According to HSE06, NaGaSe2 (P-3m1) has an enthalpy of formation of -0.8 eV atom⁻¹. At the vdW-DF-cx level, Ti3RuPt2Fe3Al3 (Imm2) (remark: doubtful: it includes the strain energy of another functional's geometry) shows an enthalpy of formation of -0.7 eV atom⁻¹. According to PET-OMat-S (machine-learned potential), YSc3In2N6 (P3m1) has a cell volume per atom of 13 Å3/atom. According to MS-PBEl, Pt4GaSi (P4/mmm) has a density of states within about 0.2 eV of the Fermi energy of 0.141 states/eV per atom. At the PBEsol level, GeSi11 (Pmm2) shows a K_0 of 92 GPa. According to PBEsol, MgYTeSe (Cm) has a calculated band gap of 0.0 eV. At the r2SCAN level, SnSi6C (P-42m) (biaxially strained by -2.4% in the (001) plane) shows a (001) out-of-plane strain of 1.923 %. At the r2SCAN level, Hf2N2S (P63/mmc) shows a calculated band gap of 1.2 eV. According to GW (G0W0 from r2SCAN), Ga2AlPAs2 (Cm) has a calculated band gap of 2.1 eV. At the HSE12 level, HfTiP (P-62m) shows a cell volume per atom of 16 Å3/atom. According to r2SCAN, Sb6WO12 (R-3) (remark: doubtful) has a m_h* (harmonic average over directions) of 1.315 m₀. At the PBEsol level, tetragonal scheelite lutetium orthoniobate (biaxially strained by -0.5% in the (001) plane) shows a cell volume per atom of 12 Å3/atom.